First-principles data

Within r²SCAN+U, LuCr4Cm3O12 in Pm is found to have a net magnetisation of 0.00 μB per formula unit. Within r²SCAN+U, CeCmCl5 in P21/m is found to have a net magnetisation of 0.00 μB per formula unit. Within r2SCAN, CmCl₃ in No. 176 is found to have a net magnetisation of 0.00 μB per formula unit. Cm3SbO7 in Cmcm was studied in r2SCAN, where its net magnetisation equals 0.00 μB per formula unit. RbCmTe₄ in No. 125 was studied in r²SCAN+rVV10, where its net magnetisation equals 0.00 μB per formula unit. NaCr2CmO8 in I-4m2 was studied in r2SCAN, where its net magnetisation equals 0.00 μB per formula unit. Na3CmF8 in I4/mmm was studied in r2SCAN, where its net magnetisation equals 5 μB per formula unit, its saturation magnetisation μ_0M_s equals 0.37 T and its spin polarization ratio at the Fermi level equals 100 %. AmCm₃Zr₄O₁₄ in No. 166 was studied in r2SCAN, where its net magnetisation equals 1 μB per formula unit and its saturation magnetisation μ_0M_s equals 0.038 T. Rb₂NaCmF₆ in No. 87 was studied in r2SCAN, where its net magnetisation equals 7 μB per formula unit and its saturation magnetisation μ_0M_s equals 0.45 T. FeCmO₃ in No. 62 was studied in r²SCAN+U, where its net magnetisation equals 0.00 μB per formula unit. Within r2SCAN, MnCmSe₃ in No. 63 is found to have a net magnetisation of 11 μB per formula unit, a saturation magnetisation μ_0M_s of 1.13 T and a spin polarization ratio at the Fermi level of 100 %. Within r2SCAN, LiCm₅S₈ in No. 82 is found to have a net magnetisation of 7 μB per formula unit and a saturation magnetisation μ_0M_s of 0.27 T.